Calculated properties

Calculations on B on Si's site next to Y on Hf's site in HfSiO4 (I41/amd) (charge 0, atom: O with 1 B at 1.54 Å, 1 O at 1.54 Å, 1 Hf at 2.25 Å and 1 Y at 2.64 Å, 1.5 Å from the defect) with DFT-r2SCAN yield a Bader charge of O (ground state) of -0.80 e.